Crystal & Symmetry & System & Method & Remark & Result & expt. \\
\hline
SiH3Cl(ads) on NbSi2(10-12) with Si termination & - & - & detailed balance with unit sticking on optB88-vdW//rev-vdW-DF2 & the same calculation in rev-vdW-DF2 missed its lab check on binding energies; some starts fell apart, so it may be short-lived & lg(k_des/s⁻¹) at T = 200 °C 7.9; lg(k_des/s⁻¹) at T = 300 °C 9.4; lg(k_des/s⁻¹) at T = 400 °C 10.4 & - \\
2H-MoSe2 (P63/mmc) with 12.5% of the Mo atoms replaced by Re (2.0×10²¹ cm⁻³) & - & layered bulk, neutral dopants in a periodic supercell, undoped r2SCAN+rVV10 lattice parameters, without SOC & LAK on r2SCAN+rVV10 geometries & not checked against measurements; the band is ill-defined at some k-points & v_doped/v_undoped (band velocity at the Fermi surface, supercell folding corrected) 1.05; fraction of spectral weight remaining in the unfolded band at the Fermi surface (FS) 90 %; Re-projected weight of the band at EF 18 %; percentage contribution of the replaced atom to the undoped band at the Fermi level 9.9 % & - \\
C15 ZrMo2 & Fd-3m & crystal structure from r2SCAN & r2SCAN & - & ballistic conductance per unit area across the (001) plane 0.621 ×10¹⁵ S/m²; ballistic conductance per unit area across the (110) plane 0.627 ×10¹⁵ S/m²; ballistic conductance per unit area across the (111) plane 0.610 ×10¹⁵ S/m² & - \\
wurtzite AlN & P6_3mc & H interstitial next to a H interstitial, charge -1, spin 1/2, about C3v symmetry, nucleus: Al with 4 N at 1.87 to 1.90 Å and 1 H at 2.00 Å, 2.0 Å from the atom with the most spin, mean of 3 alike & r2SCAN on HSE06 geometries & this charge is never the stable one & ²⁷Al quadrupolar coupling constant -1.09 MHz; spin density integrated over the atom's Voronoi cell 0.001 electrons & - \\
sphalerite-structure Al0.75Sc0.25N:(Zn,Si) with 2.08 at.% Zn and 2.08 at.% Si relative to all cations & - & cell and ions relaxed to zero stress, single Al34Sc12SiZnN48 SQS cell & r2SCAN & not checked against measurements & relative energy (wurtzite phase = 0) 97.2 meV per formula unit & - \\
cubic Cu & Fm-3m & - & r2SCAN & - & B0 162 GPa & bulk modulus 140 GPa (293 K, soft) \\
m-ZrO2 & - & Ru-on-Zr substitution, μ_tot(q = +1) = 3 μB, μ_tot(q = 0) = 2 μB & HISS + one-dimensional multiphonon theory with HSE06 coupling & the host also self-traps holes; such values missed their lab check badly, and real capture can be far faster & hole capture cross-section σp at 300 K via direct multiphonon emission, defect charge q = 0 before capture 9.4e-20 cm² & - \\
*CHCHCHCHC → *CCHCHCHC + *H over Ru(0001) & - & - & optB88-vdW//rev-vdW-DF2 & the same calculation in rev-vdW-DF2 missed its lab check & activation energy from the adsorbed reactant 0.17 eV & - \\
t-HfO2 (001) slab in vacuum (P42/nmc, 2 cation layers) & - & Miller indices referred to a 3.6 × 3.6 × 5.2 Å cell, clean surface, symmetry-constrained & r2SCAN+rVV10 & not checked against measurements; keeps its phase only while its symmetry is held; the k-mesh can miss a band edge & electron affinity from the bulk CBM, averaged over both surfaces 2.47 eV & - \\
2H-WSe2:As (P63/mmc, [As] = 3.2×10²⁰ cm⁻³, 1% of Se sites) & - & layered bulk, neutral dopants in a periodic supercell, undoped r2SCAN+rVV10 lattice parameters, without SOC & r2SCAN on r2SCAN+rVV10 geometries & the same calculation in HSE06 missed its lab check; the sampled k-points may miss some valleys & optical effective mass of holes m*_opt 0.901 m_e; unscreened Drude plasma energy 0.702 eV & - \\
isolated neutral Ti–Cd diatomic system & - & different orbitals for different spins, lowest state found & scalar-relativistic r2SCAN & - & mean-square total spin ⟨S²⟩ at a distance of 1.3 Å 6.03; mean-square total spin ⟨S²⟩ at a distance of 1.4 Å 6.03; mean-square total spin ⟨S²⟩ at a distance of 1.5 Å 6.01; mean-square total spin ⟨S²⟩ at a distance of 1.6 Å 6.01; mean-square total spin ⟨S²⟩ at a distance of 1.8 Å 6.01; mean-square total spin ⟨S²⟩ at a distance of 2 Å 6.01 & - \\
*SiH2F → *SiHF + *H on t-WSi2(112) (tetragonal phase, Si-terminated) & - & - & r2SCAN+rVV10//rev-vdW-DF2 & not checked against measurements; the surface itself rearranges & ΔEr (each adsorbed species calculated separately) -0.51 eV & - \\
single Pt atom on freestanding 1H-MoS2 monolayer with an S divacancy formed by removing the top and bottom S atoms of one column & - & relaxed adsorption geometry & r2SCAN+rVV10 & - & QB(Pt) -0.38 e; Pt magnetic moment (Hirshfeld) 0.00 μB; net spin moment 0 μB; shortest Pt–Mo distance d_min 2.61 Å & - \\
isolated neutral Ni–I diatomic system & - & different orbitals for different spins, lowest state found & scalar-relativistic LDA & unlike r2SCAN's & 2M_S at R = 0.35 Å 3 & - \\
the reaction Mo((CH3)3CN)2(N(CH3)2)(NH)* → Mo((CH3)3CN)2(N(CH3)2)* + NH* on Mo/N-terminated β-Mo2N(001) & - & - & r2SCAN+rVV10//rev-vdW-DF2 & this method puts whole depositions too far uphill; the program warned about an electronic state & ΔEr (each adsorbed species calculated separately) 0.18 eV & - \\
PdCd & P4/mmm & - & r2SCAN + Boltzmann transport & this method missed its lab check & ρa(373 K), phonon-limited 5.50 micro-ohm cm; phonon-limited electrical resistivity along c at 373 K 2.82 micro-ohm cm; orientationally averaged phonon-limited resistivity at 373 K 4.18 micro-ohm cm & - \\
cubic Y2O3 & - & Pt-on-Y substitution, substituting at Wyckoff site 24d with 6 O around it at a mean 2.28 Å, best-case growth environment for doping, Pt and Y chemical potentials 0 and -7.67 eV versus their elemental reservoirs & r2SCAN with HSE06 band edges & not checked against measurements & defect formation energy of the +3 charge state for EF at the valence band edge -1.86 eV; defect formation energy of the +2 charge state for EF at the valence band edge -1.47 eV; defect formation energy of the +1 charge state for EF at the valence band edge -0.27 eV; defect formation energy of the 0 charge state for EF at the valence band edge 2.32 eV; defect formation energy of the -1 charge state for EF at the valence band edge 4.96 eV; defect formation energy of the -2 charge state for EF at the valence band edge 8.94 eV & - \\
wurtzite GaN & P6_3mc & B-on-Ga substitution next to an O-on-N substitution, most stable geometry for each charge state & HSE06 & not checked against measurements & lowest eigenvalue of the elastic dipole tensor in charge state +1, with the Fermi level at the VBM (positive for lattice expansion) -17.3 eV; P2 (principal elastic dipole components ordered P1 ≤ P2 ≤ P3, positive = expansive), q = +1, EF = E_VBM -13.6 eV; P_max(q = +1, EF = E_VBM), largest eigenvalue of the elastic dipole tensor (positive = expansion) -0.3 eV & - \\
gaseous SiF3(SH)⁺ & - & doublet, cation of: trifluoro(sulfanyl)silane & ωB97X-D3(BJ) & - & central atom–ligand distance d(Si–F) 1.549 Å; Si–S distance 2.258 Å; angle subtended at Si by two F atoms 115 deg; angle subtended at Si by F and S 103 deg & - \\
O vacancy near the interface of a Hf0.5Zr0.5O2 and SiO2 bilayer on Si(001), Hf0.5Zr0.5O2 outermost & - & 0.8 Å into the amorphous SiO2 from interface 3, the second interface of SiO2 with Hf0.5Zr0.5O2, at a site bonded to 1 Hf + 1 Si + 1 Zr, Fermi level at the VBM of Si, against O2 molecules & HISS & one site in one model; not converged with the cell's size; not checked against measurements & defect formation energy in charge state +2 5.51 eV & - \\
cubic NiAl & Pm-3m & randomly located carbon interstitial defects (C_i), defect-to-lattice-site ratio 2.8:100, initialized at the site selected by a machine-learned force field & r2SCAN on PBEsol geometries & the interstitials may not be on their most stable site; many interstitials left their starting site & approx. Ni share of PDOS(EF) 90 %; approx. Al share of PDOS(EF) 8 %; approx. C share of PDOS(EF) 2 % & - \\
pseudomorphic osmium on iridium (100) & - & 2 monolayers & r2SCAN+rVV10 & - & surface work function 5.31 eV; shortest distance between the first layer and substrate Ir atoms 2.75 Å; average Bader charge of the first-layer atoms 0.20 e; magnitude of the Hirshfeld spin moment per top-layer atom 0.00 μB; d-band center of the top layer relative to the Fermi level -1.60 eV & - \\
reaction NiCp(NO)* → Ni(cyclo[CCHCHCHCH])(NO)* + H* on Ni-terminated δ-Ni2Si(100) (axes b < a < c) & - & - & r2SCAN+rVV10//rev-vdW-DF2 & the same calculation in rev-vdW-DF2 missed its lab check & activation energy from the adsorbed reactant 1.05 eV; saddle-point energy with respect to the gaseous reactant -2.22 eV & - \\
NiCl2 (10-14) with one NiCl2 unit added & - & reaction Ni* + 2 Cl* + 2 PMe3(g) → NiCl2(PMe3)2(g) at the added Ni atom (originally bonded to 4 Cl), simulation cell with a 1.44 nm² cross-section parallel to the surface & RPBE//r2SCAN+rVV10 & not checked against measurements; another spin state is close in energy; its electronic state is in doubt & overall reaction energy, normalised to the number of atoms removed -2.20 eV & - \\
Rh_4 cluster on α-cristobalite SiO2(101) with 4.9 Si-CH3 groups per nm² & - & lowest-energy isomer identified, without surface reaction & HSE06+D3(BJ)//r2SCAN+rVV10 & the same calculation in r2SCAN+rVV10 missed its lab check; an atom lies within the surface; rests on an intact structure that is metastable against reacting with the surface & cluster binding energy per atom vs. separated adatoms on the surface (positive = bound) 0.97 eV & - \\
Si & Fd-3m & cleavage on the (311) plane, cut between atomic planes 0.41 Å apart & r2SCAN & not checked against measurements & relaxed cleavage energy (sum over both faces, 1×1 cell) 3.57 J m-2; rigid W_sep (both faces together, unrelaxed) 4.55 J m-2; maximum traction under rigid separation 29.3 GPa; opening displacement at peak traction 0.8 Å; ideal work of separation per severed bond (no relaxation) 2.32 eV & - \\
isolated neutral Sb–Xe diatomic system & - & lowest electronic state found, interaction energy divided by the bare nuclear Coulomb repulsion & scalar-relativistic r2SCAN & not checked against measurements & screening function Φ(R = 1.4 Å) 0.00255; screening function Φ(R = 1.5 Å) 0.00195; screening function Φ(R = 1.6 Å) 0.00148; screening function Φ(R = 1.8 Å) 0.000843; screening function Φ(R = 2 Å) 0.000475; screening function Φ(R = 2.2 Å) 0.000273 & - \\
wurtzite Al0.75Sc0.25N with As on 4.17% of the anion sites & - & stress-free, one quasi-random Al36Sc12N46As2 cell, single domain & HSE06 & not checked against measurements & C11 317 GPa; C12 143 GPa; C13 117 GPa; C33 264 GPa; C44 99 GPa & - \\
gaseous CoF2Cl & - & name: chlorodifluorocobalt & ωB97M-V without VV10//ωB97X-D3(BJ) & - & μ 0.60 D & - \\
tungsten-doped tetragonal Hf0.5Zr0.5O2 (P42/nmc), 12.5% of cation sites occupied by W, with compensating vacancies on 6.25% of cation sites & - & cell and ions relaxed to zero stress, single Zr14Hf12W4O64 SQS cell & r2SCAN+rVV10 & the tetragonal cell is distorted, and is tetragonal only on average & effective coordination number of tungsten 5.0; average bond length of W 1.876 Å; effective coordination number of hafnium 6.8; average bond length of Hf 2.141 Å; effective coordination number of zirconium 6.7; average bond length of Zr 2.145 Å & - \\
gas-phase dissociative ionization e⁻ + BH3(OMe2) → BH3 + Me2O⁺ + 2 e⁻ & - & - & CCSD(T)//ωB97X-D3(BJ) & not checked against measurements & thermochemical threshold at 0 K 10.71 eV & - \\
MnP-type NiSi & - & Zr-on-Ni substitution & PBEsol & not checked against measurements & lowest eigenvalue of the elastic dipole tensor (positive for lattice expansion) 15.0 eV; median of the three elastic dipole tensor eigenvalues (positive when the crystal tends to expand) 17.6 eV; maximum eigenvalue of the elastic dipole tensor Pij (positive = expansive) 19.9 eV & - \\